{"formula": "[Ir(OH)3(H2O)3]⁰(aq)", "case": "octahedral, singlet", "xc": "ωB97M-V/SMD//B3LYP-D4 with no outer waters", "Wiberg bond order from Ir to hydroxide": 0.55, "Wiberg bond order from Ir to water": 0.27}